Computed values

With DFT (PBEsol), we obtain for Ru3MoTi4 (No. 123) an electronic density of states near the Fermi level (within about 0.4 eV) of 0.570 states/eV per atom.